Simulation summary

Calculations on gaseous SnCl2(OSiH3) (name: dichloro(siloxo)tin) with ωB97M-V//ωB97X-D3(BJ) (remark: not checked against measurements) yield an adiabatic ionization energy of 8.43 eV.
Calculations on gaseous HOPHO with ωB97M-V//ωB97X-D3(BJ) (remark: not checked against measurements) yield an adiabatic ionization energy of 8.22 eV.
Calculations on gaseous Al(iBu)2 (name: diisobutylaluminium) with PBE0-D3(BJ)//ωB97X-D3(BJ) yield an adiabatic ionization energy of 5.58 eV.
Calculations on gaseous Hacac (name: acetylacetone (enol)) with r²SCAN-D4//ωB97X-D3(BJ) yield an adiabatic ionization energy of 8.56 eV.